- ZrGeO4 [I41/amd], (101) facet, outermost layer Zr, subsurface 2 O: r²SCAN change in distance of the outermost Zr atoms from the slab midplane on relaxation -0.39 angstrom